Computed values

GGA-PBEsol gives SnGe<sub>2</sub>SiO<sub>8</sub> [Pm, monoclinic] a mean interatomic distance between germanium and its 6 nearest neighbouring atoms of 1.906 Å and a mean interatomic distance between tin and its 6 nearest neighbouring atoms of 2.028 Å.